monoclinic HfO2 [P21/c], +4.5% biaxial strain in the (001) plane by GGA-PBEsol => distance from Hf to its farthest first-shell neighbor 2.330 angstrom, out-of-plane strain normal to (001) -3.392 %
Mo5WN6 [P-3m1] by PET-OMAD-S (machine-learned potential) => mean atomic volume 9.8 Å³/atom